Calculated properties

Ni-site Co at the (111) twin boundary in NiSi (MnP structure type) (solute on the Ni site 2.5 Å away from the interface plane, boundary area of 1.14 nm² per solute atom) was studied in DFT (r2SCAN) (remark: not checked against measurements), where its segregation energy from a substitutional site in bulk NiSi (negative if bound) equals 0.07 eV.